r2SCAN+rVV10//rev-vdW-DF2 gives solid C10H36N10Si2 (SMILES CN(C)N[SiH](NN(C)C)N(N(C)C)[SiH](NN(C)C)NN(C)C) (molecular crystal, space group P-1, 4 formula units per primitive cell) (remark: the same calculation in rev-vdW-DF2 missed its lab check on differences between like compounds) a static sublimation energy (no vibrations) of 138.1 kJ/mol and a sublimation enthalpy at 298 K (estimated as the static energy minus 2RT) of 133.2 kJ/mol.
r²SCAN predicts that interfacial S at coincident Cu(001)/TiN(001) (one solute atom per 0.83 nm², matched at 13:9 surface cells, rotated by 33.7°, TiN strained by 1.5% and 1.5%) (remark: this method missed its lab check; an idealized interface, with no sites tried inside the TiN) has a Rice-Wang change in the work of separation per solute atom (negative if embrittling) (solute on the Cu fracture surface) of -2.03 eV and a change in the work of separation per area (solute on the Cu fracture surface) of -0.39 J/m².
RPBE//rev-vdW-DF2 predicts that a layer of atomic titanium adsorbed on silicon-terminated TiSi(210) (cell axes ordered b < c < a) (0.97 nm² cell) (remark: not checked against measurements; lies above a mixture of thinner and denser layers in rev-vdW-DF2) has a mean formation energy per adsorbate (4.1 per nm², against Ti(s)) of 0.68 eV.
RPBE//r2SCAN+rVV10 gives the etch step *NbOF + *F → NbOF2(g) (the Nb is an adatom, and takes F from the terrace) on F-covered Nb(110) (0.8 F atoms per nm² on the terrace) (1.23 nm² cell) (remark: not checked against measurements; a higher saddle may lie on the way) an activation barrier of 0.62 eV and a reverse barrier (from the adsorbed products) of 0.10 eV.
r²SCAN predicts that an O atom (neighbours Ga at 1.87 Å (which has 3 O), Zn at 1.95 Å (4 O), Zn at 2.07 Å (4 O), In at 2.31 Å (6 O); 3.16 Å from the defect) at an O vacancy (charge +1; the missing O was bonded to 1 Ga and 2 Zn; nearest metals Ga at 1.8 Å, Zn at 2.0 Å, Zn at 2.4 Å, Zn at 3.5 Å and Zn at 3.7 Å) in amorphous In-Ga-Zn-O (In:Ga:Zn = 1:1:2) (remark: not checked against measurements; a learned potential made the glass; this form is never the stable one in HSE06) has an isotropic ¹⁷O hyperfine coupling of -42.8 MHz, a principal ¹⁷O hyperfine value (smallest in size) of -32.4 MHz, a principal ¹⁷O hyperfine value (middle in size) of -32.7 MHz and a principal ¹⁷O hyperfine value (largest in size) of -63.3 MHz.
rev-vdW-DF2 predicts that CH3CNC on the (10-15) surface of ruthenium has a net Bader charge on the adsorbate of -0.76 e, a work function change on adsorption (one adsorbate per 1.35 nm²) of -0.15 eV and a highest harmonic wavenumber of the adsorbate of 3032 cm-1.
DD-PBE0 gives the O-site F dopant in a-InGaZnO4 (3 K/ps quench) (mean over sites) (remark: a learned potential made the glass; not checked against measurements) a reaction energy of filling the O vacancy (negative if favourable) (from ½F2, charge 0 when empty and +1 when filled, Fermi level at the conduction band minimum) of -4.03 eV and a reaction energy of filling the O vacancy (negative if favourable) (from ½F2, charge +2 when empty and +1 when filled, Fermi level at the conduction band minimum) of -5.09 eV.
r2SCAN+rVV10 predicts that a free-standing (101) film of 8 cation layers cut from polar orthorhombic (Pca21) HfO2 (polar axis c, at -1.5% biaxial strain, bare, faces named by its polarization as cut) (remark: not checked against measurements; the film left that phase as it relaxed, and what it became depends on the search) has a mean bond length in cation layer 1 (counted from the polarization's positive face) of 2.058 Å, a mean bond length in cation layer 2 (counted from the polarization's positive face) of 2.093 Å, a mean bond length in cation layer 3 (counted from the polarization's positive face) of 2.104 Å, a mean bond length in cation layer 4 (counted from the polarization's positive face) of 2.093 Å, a mean bond length in cation layer 5 (counted from the polarization's positive face) of 2.092 Å and a mean bond length in cation layer 6 (counted from the polarization's positive face) of 2.105 Å.